Simulation summary

compound & symmetry & case & theory & result \\
\hline
Sr2Ca2Sb2S & I4/mmm & +6.75% shear deformation between [001] and [110] & HSE06 hybrid DFT & mean nearest-neighbour (NN) spacing 2.925 Å; minimum distance from Ca to its nearest neighbors 2.596 Å; first-shell Ca bond distance (max.) 2.596 Å \\
Y3Fe2Au & P4/mmm & in the Y3Ru2Au lattice & DFT (PBEsol) & mean nearest-neighbour (NN) spacing 2.936 Å; Fe-site bond length averaged over the 8 nearest neighbours 2.914 Å \\